When the reaction Si-O + CH3OH → Si-OCH3 + H-O of one molecule with one Si-O bond in HfSiO₄ glass (at one 1.66 Å bond picked as typical, with the attacked Si bonded to 4 O, and the leaving O to 1 Si and 2 Hf at angles of 100° and 101° to the bond, in the product) is calculated with r2SCAN+rVV10 (remark: a learned potential made the glass; other bonds change too), the Si–O distance for the scissile bond (attacked to departing atom) is 3.25 Å, the Si(attacked)–O(molecule) distance is 1.73 Å, the separation between the incoming molecule's O and the transferred H is 2.69 Å and the distance between the leaving-group oxygen and the transferring hydrogen is 0.97 Å. We ran DD-RSH-CAM on Co on Al's site in Al7BN8 in Cm (an ordered alloy, on the 4b site with 4 N neighbours at a mean 1.90 Å) (remark: this method missed its lab check on levels) and found that its spectral width of the emission at T = 300 K (e⁻ capture, initial q = 0) is 0.65 eV. We ran HSE06 on r2SCAN geometries on an O atom (bonded to 2 In and 2 Zn; 3.80 Å from the defect) at interstitial H (charge -1; as H on metal; nearest metals Zn at 1.6 Å, Zn at 1.7 Å, Ga at 2.5 Å, Zn at 2.5 Å and Ga at 3.0 Å) in amorphous mixed oxide of indium, gallium and zinc in the atomic proportions 2:1:3 (remark: such values missed their lab check; a learned potential made the glass; usually not the lowest form at this charge) and found that its NQCC C_Q for ¹⁷O is -2.13 MHz. When SiH3(NMe2) adsorbed on bare β-Si3N4(10-10) (coverage 0.76 per nm², reacted: split into SiC2H8N (on N) and H (on Si), 1 Si-H bond opened) is calculated with RPBE-D3//r2SCAN+rVV10 (remark: not checked against measurements; other products may be lower), the reactive adsorption energy from the gas (negative if exothermic) is -4.00 eV. We ran LAK on r2SCAN geometries on an O atom (neighbours Ga at 1.79 Å (which has 4 O), Ga at 1.92 Å (5 O), In at 2.23 Å (4 O); 3.41 Å from the defect) at an O vacancy with one H 3.9 Å away (charge 0; as H on metal; the missing O was bonded to 1 In, 2 Ga and 1 Zn; the metals nearest to the vacant site are In at 2.0 Å, Zn at 2.3 Å, Zn at 2.4 Å, In at 2.6 Å and Zn at 3.5 Å) in low-density a-InGaZnO₄ (ρ = 5.24 g/cm³) (remark: not checked against measurements; a learned potential made the glass; it may ionize in a larger cell; this form is never the stable one in HSE06) and found that its isotropic hyperfine interaction constant of the ¹⁷O nucleus is -43.2 MHz, its smallest-magnitude principal value of the ¹⁷O hyperfine tensor is -36.3 MHz, its intermediate-magnitude principal component of the oxygen-17 hyperfine interaction is -37.0 MHz and its ¹⁷O hyperfine principal value (largest in magnitude) is -56.4 MHz. When a vacancy of In next to a vacancy of O in bixbyite In2O3 in Ia-3 (on the In site with 6 O neighbours at a mean 2.19 Å, net spin 1 μB at charge +2 and 0 μB at charge +1) is calculated with DFT-r2SCAN (remark: one charge is never the lowest (negative U)), the mass-weighted displacement ΔQ between charge states +2 and +1 is 3.33 amu^½ Å and the largest shift in atomic position between the relaxed +2 and +1 charge states is 0.13 Å. When *SiBr₂N(CH₃)₂ → *SiBrN(CH₃)₂ + *Br on Mo₅Si₃(110) (Si-terminated) is calculated with rev-vdW-DF2 (remark: this method missed its lab check), the forward barrier E_a,fwd, referenced to the adsorbed reactant is 0.27 eV. When the Gaᵢ defect in MoN (molybdenum mononitride) in Pnma, no. 62 is calculated with DFT-r2SCAN (remark: not checked against measurements; the perfect host can distort, which makes this less sure; it pushes an atom of N off its site), the solution energy of Ga relative to bulk Ga is 7.78 eV. When the reaction of AlCl* with H* forming Al* and HCl* on Al/Ru-terminated RuAl(110) is calculated with harmonic transition-state theory on optB88-vdW//rev-vdW-DF2 (remark: the same calculation in rev-vdW-DF2 missed its lab check on barriers; the path's real top is probably higher; only an estimate, as no saddle converged), the log10 of the site-normalized forward rate constant in s⁻¹ at unit coverages, 200 °C is -10.7, the log10 of the site-normalized forward rate constant in s⁻¹ at unit coverages, 300 °C is -6.2, the log10 of the site-normalized forward rate constant in s⁻¹ at unit coverages, 400 °C is -3.1 and the lg(k_rev/s⁻¹) at 300 °C, site-normalised, unit coverages is 10.8. We ran LC-ωPBE-D3(BJ)/SMD//B3LYP-D4 on the aqueous oxidation of the Si-Si bond of SiH2-SiH2 in the ring SiH2(SiH2)4 (a cluster model of amorphous silicon) by H2O2 (3 further explicit waters, etchant at 1 mol/L, multistep oxidation) (remark: this method missed its lab check) and found that its free energy of the pre-reaction complex with respect to the isolated reactants at 25 °C is 29.8 kJ mol⁻¹, its ΔG of the adduct intermediate with respect to the separate reactants at 25 °C is 102.5 kJ mol⁻¹, its Gibbs free energy change from the separate reactants to transition state 2 (Si–O bond formation, Si–Si and O–O bond rupture, H transfer) at 25 °C is 153.4 kJ mol⁻¹ and its G_rel of the product complex (25 °C, reference: infinitely separated reactants) is -456.9 kJ mol⁻¹. When a 3-layer stack of α-In2Se3-type Ga2Se3 (fourfold side down) in AbBcA BaAcB AbBcA stacking (sites lettered from the bottom, anions in capitals) is calculated with r2SCAN+rVV10 (remark: not checked against measurements; rough, as the gap is nearly or fully closed), the change in average atomic-site electrostatic potential from layer 1 to layer 2 (numbered from the bottom up) is -744.3 mV, the sheet density of electrons donated by layer 1 to layer 2 above is -13.46 ×10¹² cm⁻², the change in average atomic-site electrostatic potential from layer 2 to layer 3 (numbered from the bottom up) is -711.6 mV and the sheet density of electrons donated by layer 2 to layer 3 above is -13.89 ×10¹² cm⁻². We ran DFT-HSE06 on near-interface Zn_Si in an a-SiO₂/a-InGaZnO₄ stack (2.3 Å into the amorphous SiO2 from interface 1, at a site bonded to 4 O) (remark: one site in one model) and found that its total spin magnetic moment (q = 0) is 0.00 μ_B, its closest-neighbor bond length of the Zn atom, to O, charge state 0 is 1.763 Å and its IAO charge on the zinc atom (q = 0) is 1.51 e.